Relaxed structures from a DFT study of a C dangling bond (backed by three Si) near the interface of SiO2 on the polar faces of 4H-SiC

They can include metastable forms and reference structures, such as a clean host or a free molecule. Learned potentials proposed many of the starting structures, and made any amorphous part.

A reaction's end (C91H8O63Si120, charge +1, net moment 1 μB), relaxed in HSE06:
282
Lattice="11.0972 0 0 -0.4268 11.089 0 -0.8096 0.6209 25.9901" pbc="T T T"
C 4.052 4.633 0.516
C 3.147 7.621 0.632
C 7.959 1.058 0.739
C 4.928 1.629 0.657
C 0.954 5.285 0.72
C 9.237 5.948 0.69
H 8.121 6.032 0.742
C 6.126 6.888 0.731
C 8.269 9.075 0.708
C 10.858 0.097 0.772
C 1.896 2.373 0.769
C 10.045 2.99 0.783
C 0.16 8.281 0.811
C 5.293 9.822 0.79
C 2.311 10.553 0.768
C 7.027 3.896 0.938
Si 2.741 5.848 1.189
Si 3.629 2.893 1.25
Si 5.708 5.137 1.315
Si 7.008 10.363 1.287
Si 1.462 0.657 1.394
Si 6.577 2.16 1.368
Si 0.619 3.561 1.399
Si 8.786 4.197 1.385
Si -0.23 6.588 1.445
Si 7.699 7.529 1.445
Si 4.827 8.107 1.355
Si 1.88 8.817 1.356
Si 9.989 9.506 1.4
Si 4.02 11.046 1.378
Si 9.639 1.33 1.509
C 2.742 5.843 3.132
C 3.617 2.898 3.171
C 5.715 5.116 3.211
C 7.869 7.327 3.248
C 4.861 8.078 3.23
C 1.893 8.804 3.238
C 7.023 10.318 3.2
C 1.464 0.666 3.268
C 9.598 1.382 3.337
C 6.585 2.147 3.254
C 0.617 3.604 3.268
C 8.744 4.356 3.25
C -0.236 6.567 3.284
C 9.992 9.523 3.27
C 4.025 11.036 3.252
Si 2.339 4.123 3.834
Si 4.433 6.346 3.842
Si 6.156 0.429 3.882
Si 3.178 1.18 3.871
Si 0.207 1.891 3.933
Si 8.293 2.624 3.899
Si 5.301 3.385 3.859
Si 10.45 4.838 3.902
Si 7.429 5.583 3.853
Si 1.49 7.072 3.86
Si 9.586 7.811 3.904
Si 6.562 8.592 3.868
Si 3.589 9.312 3.883
Si 0.614 10.029 3.895
Si 8.717 10.751 3.916
C 5.307 3.381 5.749
C 2.339 4.125 5.737
C 7.44 5.595 5.736
C 4.446 6.345 5.734
C 1.485 7.072 5.747
C 6.582 8.566 5.746
C 6.162 0.415 5.763
C 3.178 1.173 5.765
C 0.196 1.896 5.799
C 8.293 2.633 5.77
C 10.439 4.848 5.77
C 9.579 7.806 5.772
C 3.598 9.305 5.768
C 0.615 10.03 5.78
C 8.716 10.753 5.786
Si 1.477 0.669 6.415
Si 9.574 1.395 6.395
Si 6.58 2.138 6.387
Si 3.607 2.893 6.398
Si 0.637 3.627 6.39
Si 8.725 4.36 6.379
Si 5.724 5.112 6.367
Si 2.755 5.843 6.392
Si -0.221 6.577 6.38
Si 7.86 7.325 6.37
Si 4.873 8.068 6.386
Si 1.899 8.798 6.4
Si 10.005 9.533 6.41
Si 7.009 10.281 6.412
Si 4.029 11.027 6.405
C 8.727 4.359 8.248
C 5.723 5.114 8.242
C -0.216 6.583 8.247
C 7.857 7.333 8.236
C 1.475 0.671 8.295
C 9.572 1.392 8.259
C 6.577 2.127 8.261
C 3.61 2.887 8.288
C 0.641 3.629 8.259
C 2.754 5.843 8.281
C 4.881 8.066 8.27
C 1.902 8.797 8.282
C 10.007 9.536 8.285
C 7.009 10.281 8.292
C 4.03 11.023 8.291
Si 6.988 3.859 8.84
Si 9.159 6.116 8.829
Si 7.87 0.92 8.925
Si 4.878 1.654 8.948
Si 1.906 2.403 8.932
Si 10.037 3.107 8.854
Si 4.03 4.61 8.923
Si 1.049 5.347 8.918
Si 6.16 6.833 8.895
Si 3.184 7.567 8.925
Si 0.194 8.302 8.909
Si 8.292 9.047 8.91
Si 5.303 9.786 8.931
Si 2.327 10.524 8.924
Si -0.668 11.268 8.915
C 10.05 3.094 10.709
C 6.98 3.849 10.684
C 9.159 6.122 10.671
C 7.875 0.924 10.826
C 1.905 2.411 10.831
C 4.035 4.611 10.823
C 1.049 5.343 10.82
C 6.163 6.832 10.784
C 3.19 7.569 10.822
C 0.19 8.296 10.791
C 8.292 9.046 10.797
C 5.306 9.785 10.827
C 2.324 10.525 10.805
C -0.672 11.276 10.8
C 4.877 1.652 10.869
Si 8.729 4.355 11.095
Si 1.469 0.677 11.412
Si 5.769 5.094 11.392
Si -0.261 6.561 11.401
Si 7.879 7.299 11.392
Si 1.893 8.8 11.423
Si 10.01 9.543 11.399
Si 7.017 10.281 11.444
Si 9.584 1.427 11.459
Si 6.603 2.166 11.455
Si 3.598 2.903 11.505
Si 0.6 3.623 11.462
Si 2.762 5.844 11.458
Si 4.898 8.061 11.469
Si 4.019 10.999 11.486
C 8.737 4.338 12.815
C 1.473 0.679 13.264
C 5.816 5.082 13.266
C -0.288 6.531 13.296
C 7.899 7.268 13.282
C 1.875 8.796 13.293
C 10.014 9.558 13.263
C 7.018 10.28 13.327
C 9.58 1.453 13.429
C 6.619 2.179 13.381
C 0.561 3.627 13.409
C 2.782 5.859 13.358
C 4.917 8.056 13.405
C 4.018 10.981 13.404
C 3.58 2.923 13.46
Si 10.19 4.792 13.846
Si 7.636 5.436 13.792
Si 9.594 7.814 13.846
Si 8.353 2.882 13.875
Si 4.554 6.298 13.922
Si 1.418 7.071 13.896
Si 0.616 10.046 13.884
Si 8.727 10.775 13.929
Si 6.169 0.43 13.966
Si 3.159 1.148 13.962
Si 0.222 1.873 13.994
Si 5.347 3.416 13.961
Si 2.244 4.197 14.043
Si 6.663 8.526 13.961
Si 3.553 9.215 14.035
C 8.717 4.407 15.131
H 1.256 7.142 15.343
O 4.795 6.162 15.548
O 9.538 7.943 15.474
O 0.669 10.215 15.526
O 6.07 0.444 15.581
O 2.95 1.03 15.589
O 5.512 3.63 15.589
O 6.992 8.562 15.589
O 3.323 8.939 15.649
O 8.735 10.513 15.557
O 0.425 1.657 15.651
O 1.991 4.484 15.657
Si 8.488 9.003 16.124
Si 1.527 0.545 16.215
H 8.7 4.447 16.216
Si 5.186 4.915 16.517
Si 6.226 0.747 17.144
H 10.402 1.763 17.092
Si 2.4 5.137 17.092
O 2.439 6.751 17.084
Si 3.072 8.245 17.109
O 7.456 1.773 17.329
O 3.879 4.574 17.402
O 4.893 1.461 17.74
O 6.272 5.275 17.651
O 8.752 8.948 17.691
O 4.529 8.188 17.792
O 1.223 11.496 17.814
O 6.068 10.405 17.863
O 10.024 1.549 17.954
O 2.076 9.096 18.06
O 1.512 4.591 18.329
Si 8.613 2.16 18.385
O 8.721 3.782 18.509
Si 5.575 9.067 18.634
O 8.951 6.485 18.712
Si 8.386 7.99 18.932
Si 1.477 10.322 18.928
O 6.777 8.069 19.04
Si 4.558 2.217 19.135
Si 5.879 5.038 19.245
O 2.995 2.596 19.265
O 5.481 3.486 19.415
Si 8.697 5.076 19.481
Si 1.899 3.705 19.641
H 4.832 5.938 19.72
O 0.067 10.027 19.65
O 8.184 1.47 19.787
O 4.863 9.553 19.986
O 7.223 5.227 20.13
O 0.544 3.01 20.193
O 2.509 10.66 20.152
O 4.965 1.163 20.282
O 9.041 8.603 20.263
O 9.791 4.856 20.645
Si 4.058 10.766 20.653
Si 10.091 9.696 20.804
O 2.466 4.64 20.871
Si 8.689 1.174 21.281
Si -0.5 3.607 21.284
O 9.255 10.981 21.326
O 9.561 2.468 21.743
O 1.125 6.71 21.741
O -0.229 9.01 22.057
O 7.364 0.946 22.217
Si 1.693 5.246 22.159
O 4.519 10.681 22.21
O 0.43 4.243 22.482
Si 0.238 7.634 22.722
Si 5.627 11.525 23.044
O 10.038 6.746 23.171
O 2.57 5.499 23.504
O 5.23 1.545 23.857
O 1.152 7.919 24.039
O 8.864 4.437 24.123
O 4.134 3.692 24.247
O 9.735 1.989 24.324
O 3.938 8.176 24.287
O 6.165 10.624 24.272
O 0.007 11.231 24.348
O 2.628 1.582 24.387
Si 9.689 5.82 24.425
O 5.104 5.98 24.389
O 6.703 8.212 24.352
O 2.397 10.116 24.357
O 8.724 10.34 24.369
Si 3.694 5.163 24.619
Si 4.086 2.195 24.758
Si 5.311 7.517 24.843
Si 2.438 8.56 24.768
Si 7.313 9.671 24.833
Si 1.505 11.319 24.914
Si 9.641 11.601 24.899
Si 8.793 3.09 25.049
O -0.037 5.613 25.299
O 8.706 6.767 25.328
O 7.421 2.157 25.357
H 1.006 3.004 25.666
H -0.662 8.864 25.707
H 4.452 10.453 25.688
